Within r²SCAN+rVV10//rev-vdW-DF2, gaseous Mo2Cl10 in the saturated vapor over solid Mo2Cl10 (crystalline molecular solid, C2/m symmetry, primitive-cell Z = 3) (remark: the same calculation in rev-vdW-DF2 missed its lab check on differences between like compounds; melting and decomposition are ignored; the crystal's vibrations may need more k-points; the crystal's electronic state is unsure) is found to have a mole fraction x at the 1 Torr vapor-pressure temperature of 9.3e-05.